Computed values

crystal; symmetry; functional; atomic volume [A^3/atom]
V2CPb; No. 194; HISS; 14.0